Computed values

[r2SCAN] monoclinic Sr3Cu2Sn4 (C2/m): bulk resistivity times mean free path along the axis where the product is largest = 57.8 ×10⁻¹⁶ Ω m²